Q: What does r²SCAN-D4//ωB97X-D3(BJ) give for SH⁻ formation from Si(SH)2 by gas-phase DEA with loss of neutral Si(SH) (remark: not checked against measurements)?
A: The thermochemical threshold energy at 0 K is 1.27 eV.

Task: estimate the B2GP-PLYP-D3(BJ)//ωB97X-D3(BJ) result for the gas-phase dissociative electron attachment e⁻ + AlMe(OiPr) → Al(OiPr) + CH3⁻ (remark: not checked against measurements).
Answer: thermochemical threshold energy at 0 K 1.39 eV

Q: What does r²SCAN-D4//ωB97X-D3(BJ) give for the reaction IrClBr2(g) + e⁻ → IrClBr⁺(g) + Br(g) + 2e⁻ (remark: not checked against measurements; a ground state's spin is unsure)?
A: The thermochemical threshold energy at 0 K is 11.84 eV.

Task: estimate the ωB97M-V//ωB97X-D3(BJ) result for the gas-phase ion-pair formation e⁻ + SnH2(SiH3) → SnH2⁺ (as loosely held pieces) + SiH3⁻ + e⁻ (remark: not checked against measurements).
Answer: thermochemical threshold energy at 0 K 8.02 eV